| Crystal | Space group | Functional | Photovoltaic efficiency limit for an absorber thickness of 100 nm [%] |
|---|---|---|---|
| orthorhombic SmCuO$_3$ | #62 | an independent-particle absorption spectrum (r2SCAN+U) | 9.1 |